Computed values

crystal  method  remark  result
HfFI3 + HI → HfI4 + HF (gas-phase protonolysis)  transition-state theory with Eckart tunneling on ωB97M-V//ωB97X-D3(BJ)  this method missed its lab check on rates  log10 of the ratio of reaction rate to collision rate at 100 °C in the high-pressure limit -11.2; log10 of the ratio of reaction rate to collision rate at 200 °C in the high-pressure limit -9.8; log10 of the ratio of reaction rate to collision rate at 300 °C in the high-pressure limit -8.8; log10 of the ratio of reaction rate to collision rate at 400 °C in the high-pressure limit -8.2
the gas-phase protolysis Ga(CH3)2I + HI → Ga(CH3)I2 + CH4  transition-state theory with Eckart tunneling on ωB97M-V//ωB97X-D3(BJ)  this method missed its lab check on rates  log10 of the ratio of reaction rate to collision rate at 100 °C in the high-pressure limit -10.0; log10 of the ratio of reaction rate to collision rate at 200 °C in the high-pressure limit -8.8; log10 of the ratio of reaction rate to collision rate at 300 °C in the high-pressure limit -7.9; log10 of the ratio of reaction rate to collision rate at 400 °C in the high-pressure limit -7.2
the gas-phase protolysis Nb(OH)F4 + H2O → Nb(OH)2F3 + HF  transition-state theory with Eckart tunneling on ωB97M-V//ωB97X-D3(BJ)  this method missed its lab check on rates  log10 of the ratio of reaction rate to collision rate at 100 °C in the high-pressure limit -6.0; log10 of the ratio of reaction rate to collision rate at 200 °C in the high-pressure limit -5.7; log10 of the ratio of reaction rate to collision rate at 300 °C in the high-pressure limit -5.5; log10 of the ratio of reaction rate to collision rate at 400 °C in the high-pressure limit -5.4
metathesis reaction SiH2(CH3)2 + BH3 → SiH3CH3 + BH2CH3 in the gas phase  transition-state theory with Eckart tunneling on ωB97M-V//ωB97X-D3(BJ)  not checked against measurements  log10 of the ratio of reaction rate to collision rate at 100 °C in the high-pressure limit -11.7; log10 of the ratio of reaction rate to collision rate at 200 °C in the high-pressure limit -10.2; log10 of the ratio of reaction rate to collision rate at 300 °C in the high-pressure limit -9.2; log10 of the ratio of reaction rate to collision rate at 400 °C in the high-pressure limit -8.5
the gas-phase protolysis InCl3 + CH3SH → In(CH3S)Cl2 + HCl  transition-state theory with Eckart tunneling on ωB97M-V//ωB97X-D3(BJ)  this method missed its lab check on rates  log10 of the ratio of reaction rate to collision rate at 100 °C in the high-pressure limit -4.7; log10 of the ratio of reaction rate to collision rate at 200 °C in the high-pressure limit -4.7; log10 of the ratio of reaction rate to collision rate at 300 °C in the high-pressure limit -4.7; log10 of the ratio of reaction rate to collision rate at 400 °C in the high-pressure limit -4.7
gas-phase protolysis NbCp(CO)4 + N2H4 → Nb(NH2NH)(CO)4 + CpH  transition-state theory with Eckart tunneling on ωB97M-V//ωB97X-D3(BJ)  this method missed its lab check on rates  log10 of the ratio of reaction rate to collision rate at 100 °C in the high-pressure limit -26.2; log10 of the ratio of reaction rate to collision rate at 200 °C in the high-pressure limit -21.9; log10 of the ratio of reaction rate to collision rate at 300 °C in the high-pressure limit -19.1; log10 of the ratio of reaction rate to collision rate at 400 °C in the high-pressure limit -17.1
gas-phase protolysis Ta(N(CH3)2)5 + CH3OH → Ta(N(CH3)2)4(CH3O) + HN(CH3)2  transition-state theory with Eckart tunneling on ωB97M-V//ωB97X-D3(BJ)  this method missed its lab check on rates; overstated, as the saddle lies below the reactants  log10 of the ratio of reaction rate to collision rate at 100 °C in the high-pressure limit -4.0; log10 of the ratio of reaction rate to collision rate at 200 °C in the high-pressure limit -4.5; log10 of the ratio of reaction rate to collision rate at 300 °C in the high-pressure limit -4.8; log10 of the ratio of reaction rate to collision rate at 400 °C in the high-pressure limit -4.9
W(OH)2F4 + H2O → W(OH)3F3 + HF (gas-phase protonolysis)  transition-state theory with Eckart tunneling on ωB97M-V//ωB97X-D3(BJ)  this method missed its lab check on rates  log10 of the ratio of reaction rate to collision rate at 100 °C in the high-pressure limit -13.7; log10 of the ratio of reaction rate to collision rate at 200 °C in the high-pressure limit -12.1; log10 of the ratio of reaction rate to collision rate at 300 °C in the high-pressure limit -11.1; log10 of the ratio of reaction rate to collision rate at 400 °C in the high-pressure limit -10.3
metathesis reaction SiBr4 + BCl3 → SiBr3Cl + BBrCl2 in the gas phase  transition-state theory with Eckart tunneling on ωB97M-V//ωB97X-D3(BJ)  not checked against measurements  log10 of the ratio of reaction rate to collision rate at 100 °C in the high-pressure limit -25.1; log10 of the ratio of reaction rate to collision rate at 200 °C in the high-pressure limit -20.9; log10 of the ratio of reaction rate to collision rate at 300 °C in the high-pressure limit -18.1; log10 of the ratio of reaction rate to collision rate at 400 °C in the high-pressure limit -16.2
the gas-phase oxidative addition Rh(EtCp) + H2O → RhH(EtCp)(OH)  transition-state theory with Eckart tunneling on ωB97M-V//ωB97X-D3(BJ)  this method missed its lab check on rates; needs a change of spin, so may be far slower; another path, which needs no crossing of spins, may set the rate; may be far slower at low pressure  decadic logarithm of the fraction of reactive collisions for the singlet pathway in the infinite-pressure limit at 100 °C -9.7; decadic logarithm of the fraction of reactive collisions for the singlet pathway in the infinite-pressure limit at 200 °C -8.8; decadic logarithm of the fraction of reactive collisions for the singlet pathway in the infinite-pressure limit at 300 °C -8.2; decadic logarithm of the fraction of reactive collisions for the singlet pathway in the infinite-pressure limit at 400 °C -7.7
the gas-phase oxidative addition Mo(C6H6)(CO)2 + SiH2Cl2 → Mo(SiH2Cl)(C6H6)Cl(CO)2  transition-state theory with Eckart tunneling on ωB97M-V//ωB97X-D3(BJ)  this method missed its lab check on rates; part of the path wasn't followed, so the barrier may be higher; overstated, as the saddle lies below the reactants; may be far slower at low pressure  log10 of the ratio of reaction rate to collision rate at 100 °C in the high-pressure limit -0.2; log10 of the ratio of reaction rate to collision rate at 200 °C in the high-pressure limit -1.2; log10 of the ratio of reaction rate to collision rate at 300 °C in the high-pressure limit -2.1; log10 of the ratio of reaction rate to collision rate at 400 °C in the high-pressure limit -2.7
gas-phase silylation WH2Cp2 + SiHCl3 → WH(SiCl3)Cp2 + H2  transition-state theory with Eckart tunneling on ωB97M-V//ωB97X-D3(BJ)  not checked against measurements  log10 of the ratio of reaction rate to collision rate at 100 °C in the high-pressure limit -27.1; log10 of the ratio of reaction rate to collision rate at 200 °C in the high-pressure limit -22.4; log10 of the ratio of reaction rate to collision rate at 300 °C in the high-pressure limit -19.3; log10 of the ratio of reaction rate to collision rate at 400 °C in the high-pressure limit -17.1